Computed values

BaGa2SiSe6 in P1 | HSE06 | calculated minimum direct band gap: 3.29 eV | calculated band gap including spin-orbit coupling: 3.07 eV [experimental value: BaGa2SiSe6 (trigonal, R3): band gap 2.88 eV]
cubic CaSiF6 (calcium hexafluorosilicate) in Fm-3m | r2SCAN | magnetic moment per atom: 0.00 μ_B/atom
cubic KPd4F12 in Im-3 | r2SCAN | mass per unit volume: 4.60 g/cm³ | decomposition energy ΔEd (compound minus competing phases): 49 meV per atom | cohesive energy per atom: 3.28 eV per atom | total DOS at the Fermi energy: 0.23 per eV per atom
hexagonal La3Cu2Ge4 in P-62m | r2SCAN, from the optical spectrum | Drude plasma frequency: 2.43 eV
(10-10)-oriented wurtzite magnesium selenide surface in P63mc | r2SCAN+rVV10 | surface energy per unit area: 0.59 J/m2
orthorhombic YGe2 in Cmmm | r2SCAN | magnetic moment per atom: 0.00 μ_B/atom
MgTi4N5 in C2/m | r2SCAN | ρ(300 K) for 8 nm × 8 nm wire from r2SCAN: 43.0 uOhm cm
zincblende beryllium sulfide | r2SCAN+rVV10 | volume: 14.4 Å³/atom
orthorhombic Sc5Cu2In4 in Pbam | r2SCAN | volume: 20.2 Å³/atom
monoclinic Hf2CuGa3 in Cm | vdW-DF-cx | enthalpy of formation: -0.46 eV per atom
tetragonal LaNi2GeAs in P4/nmm | phonons alone in r2SCAN, at 300 K | electron mean free path λ at room temperature (r2SCAN, with any SOC correction): 6.4 nm | electron-phonon resistivity ρe-ph at room temperature: 25.45 uOhm cm
(C6H16O2N4)F2 in P21/c, gap: G0W0 | the Bethe-Salpeter equation (on r2SCAN's bands) | BSE binding energy of the lowest singlet exciton: 3.177 eV | splitting between the lowest singlet and the lowest bright exciton: 1924 meV | offset above S1 of the lowest singlet exciton that is not optically dark: 1924 meV | total oscillator strength f_tot of the first bright exciton: 0.33 per nm³ | lowest bright exciton oscillator strength for optimally polarised light: 1.0 per nm³ | ΔEST: 452.3 meV
half-Heusler MgCuSb in F-43m | r2SCAN | majority-minus-minority spin polarisation of the current: 0.00 % | smallest principal plasma frequency: 2.22 eV | free-carrier plasma frequency along the direction where it is highest: 2.22 eV | ρλ: 60.4 10⁻¹⁶ Ω m² | ρλ along the best axis: 60.4 10⁻¹⁶ Ω m² | (ρλ)_max (worst axis): 60.4 10⁻¹⁶ Ω m²
Ba5Al5Pb in P-6m2 | r2SCAN | magnetic moment per atom: 0.00 μ_B/atom
La2GaAlO6 in R-3 | HSE06 | calculated electronic band gap: 5.78 eV
monoclinic Sr2Si5N8 in Cc | r2SCAN+rVV10 | mass per unit volume: 3.82 g/cm³ | decomposition energy ΔEd (compound minus competing phases): 13 meV per atom | cohesive energy per atom: 5.87 eV per atom
rhombohedral BiSc(BO3)2 in R-3 | r2SCAN+rVV10 | magnetic moment per atom: 0.00 μ_B/atom
cubic Sc4ZnAl3 in Im-3m, spin-orbit: if heavy | linear response in r2SCAN | electron-phonon coupling constant λ: 0.17
tetragonal HoAgS2 in P43212 | r2SCANh (remark: 4f levels left out) | calculated electronic band gap: 2.60 eV
trigonal KBa2Nb3O9 in P-3m1 | isotropic Eliashberg theory in r2SCAN | Tc from the isotropic Eliashberg equations using r2SCAN with any SOC correction applied: 0.0 K
(0001)-oriented rhombohedral MgIn2Se2S2 surface in R-3m | r2SCAN+rVV10 | surface energy per unit area: 0.12 J/m2
orthorhombic Ca3AlSb3 in Pnma | r2SCAN | BTE-calculated LTC along the a axis at room temperature using r2SCAN: 1.53 W/(m·K) | κL along b at room temperature (r2SCAN, phonon BTE): 2.54 W/(m·K) | lattice thermal conductivity along [001] at room temperature obtained by solving the BTE with r2SCAN force constants: 1.02 W/(m·K) | mean free path above which phonons carry half of the heat at room temperature (Boltzmann transport, r²SCAN): 23.9 nm | directionally averaged lattice thermal conductivity κl at room temperature for a monoisotopic composition (Peierls–Boltzmann equation, r2SCAN): 1.71 W/(m·K) | τ_4ph⁻¹/τ_tot⁻¹ for heat-carrying modes (r2SCAN-BTE, T = 300 K): 5.3 %
orthorhombic CsTaB2O6 in Pmn21 | r2SCAN | magnetic moment per atom: 0.00 μ_B/atom
monoclinic Sr2La2O5 in C2/m | r2SCAN | mass per unit volume: 5.70 g/cm³ | decomposition energy ΔEd (compound minus competing phases): 137 meV per atom | cohesive energy per atom: 6.08 eV per atom
Ni3Be2Si in P-3m1 | PBEsol | modulus of rigidity (G): 75 GPa | Young's modulus of elasticity: 200 GPa
rocksalt hafnium nitride in Fm-3m | r2SCAN, quasi-harmonic to first order | mean linear thermal expansion coefficient at room temperature from r2SCAN: 6.9 10⁻⁶/K | mean αL (r²SCAN, 300–1000 K): 8.0 10⁻⁶/K | Grüneisen γ (300 K, r²SCAN): 1.97 | αV BT (300 K, r²SCAN): 5.70 MPa/K [experimental value: linear thermal expansion coefficient 6.9 10⁻⁶/K (293 to 1373 K, porosity 3.1%)]
trigonal TiAl4C4 in P-3m1 | r2SCAN | mass per unit volume: 3.38 g/cm³ | decomposition energy ΔEd (compound minus competing phases): 64 meV per atom | cohesive energy per atom: 5.83 eV per atom | total DOS at the Fermi energy: 0.16 per eV per atom
rhombohedral Na3WO3F3 in R3 | HSE06 | volume: 13.5 Å³/atom
rhombohedral InGeSe in R-3m, start: r²SCAN | G0W0@r2SCAN | lowest direct Eg^QP (G0W0 from r2SCAN): 0.78 eV | r2SCAN-based G0W0 direct–fundamental gap difference: 0.00 eV
monoclinic Nb2Se in C2/m | r2SCAN | principal plasma energy ratio ħω_p,mid/ħω_p,max: 0.89 | α_sol (flat surface): 43 % | visible light transmission (VLT) at 200 nm film thickness: 0.00 % | plasmonic FOM (−Re ε/Im ε) at 555 nm: 0.00 | reflectivity R(λ = 555 nm): 53 % | difference in %R between polarizations (λ = 555 nm): 4 points
Ti3InN in Pm-3m | r2SCAN+rVV10 | mass per unit volume: 6.18 g/cm³ | decomposition energy ΔEd (compound minus competing phases): 27 meV per atom | cohesive energy per atom: 5.45 eV per atom | total DOS at the Fermi energy: 0.44 per eV per atom [experimental value: density 6.15 g/cm³ (cubic, X-ray density)]
monoclinic Bi2(SeO3)2(SeO4) in C2/c | HSE06 | calculated minimum direct band gap: 5.10 eV